Simulation summary

cesium chloride [F-43m, cubic] / DFT (r2SCAN) (remark: doubtful: it includes the strain energy of another functional's geometry) / total energy with respect to the CsCl structure type 128.9 meV per atom